rev-vdW-DF2//r2SCAN+rVV10 run on α-cristobalite SiO₂(101) with single silanols (one OH per surface Si) at 4.9 per nm², reaction O-Sb(NMe2)2* + H → O-Sb(NMe2)(NMeCH2)* + H2 (hydrogen abstraction by a radical; following O-H* + Sb(NMe2)3 → O-Sb(NMe2)2* + HNMe2; the grafted Sb is bonded to one O of the surface), 1.63 nm² cell (remark: not checked against measurements) finished: Ea (relative to the adsorbed state) = -0.04 eV, ETS − E(separated reactants) = -0.17 eV, activation energy of the reverse reaction starting from an intermediate = 0.68 eV, overall reaction barrier, maximum energy rise from any state to a subsequent state, including product desorption = 0.05 eV
r2SCAN+rVV10 run on bare Ge(001)-2×1 surface, reaction SnCl2(g) → SnCl2* (addition to dangling bonds; the Sn atom bridges the two sites) at the two atoms of one dimer (bare Ge and bare Ge), 2.56 nm² cell (remark: this method missed its lab check on barriers; no saddle was found; the barrier from the intact adsorbed state is unknown) finished: reaction barrier referenced to the starting point of the path = 0.00 eV
r2SCAN+rVV10 run on β-Si₃N₄(0001) with a mixed termination of 6.0 NH and 6.0 F per nm², etch step (*N)2(*NH)SiF + HF(g) + H2O(g) → (*N)(*NH)SiF2 + *NH + H2O(g) (HF breaking the Si-N back bond (to *N), with H2O as the proton's relay), 1.50 nm² cell (remark: this method missed its lab check on barriers) finished: forward barrier from the adsorbed state = 1.23 eV, energy of the transition state with respect to the infinitely separated reactants = 0.17 eV, activation energy of the reverse reaction starting from the adsorbed products = 0.64 eV